Calculated properties

surface-bound CH₃NCH on aluminum-terminated θ-CuAl₂(001) by rev-vdW-DF2 => minimum adsorbate–surface C–Al distance 2.02 Å, minimum adsorbate–surface N–Al distance 1.87 Å, maximum C-H bond length within the adsorbate 1.11 Å, maximum C-N bond length within the adsorbate 1.45 Å